crystal, space group, case, method, result, experimental value
TaSe2, R-3m, +3.38% shear strain between [1-100] and [11-20], DFT-LDA, density of states N(E) averaged over approximately EF ± 0.2 eV 0.569 states/eV per atom; average Fermi velocity 4.803 10⁵ m/s, -
B20 MnSi, -, +2.25% biaxial strain in the (001) plane, DFT (r2SCAN), density of states N(E) averaged over approximately EF ± 0.2 eV 0.295 states/eV per atom; spin polarization near the Fermi level -49.30 %; largest atomic spin magnetic moment 2.311 μ_B; strain-induced change in total energy 13.79 meV/atom; avg. in-plane stress (+ = tension) 7.968 GPa, "unstrained MnSi (B20, P213): ordered moment 0.4 μB (for Mn, approximate, helical ordered state)"
Nb₅Mo₃, P4/mmm, at 4.5 GPa, WC, density of states N(E) averaged over approximately EF ± 0.2 eV 0.735 states/eV per atom, -
HgP₂, C2/m, -, DFT (r2SCAN), density of states N(E) averaged over approximately EF ± 0.2 eV 0.350 states/eV per atom; average Fermi velocity 7.926 10⁵ m/s, -
W₂AuPd₃, Pmm2, -, HISS, density of states N(E) averaged over approximately EF ± 0.2 eV 0.383 states/eV per atom, -
ordered MgHfAs₀.₅P₁.₅, Pm, -, optB86b-vdW, density of states N(E) averaged over approximately EF ± 0.2 eV 0.172 states/eV per atom, -
MgRh5, R32, -, DFT (r2SCAN), density of states N(E) averaged over approximately EF ± 0.2 eV 1.377 states/eV per atom, -
CaCu2Sn2, C2/m, -1% uniaxial strain along [001], DFT (r2SCAN), "density of states N(E) averaged over approximately EF ± 0.2 eV 0.359 states/eV per atom; strain-induced change in total energy 0.646 meV/atom; uniaxial stress (+ tensile, − compressive) -0.979 GPa", -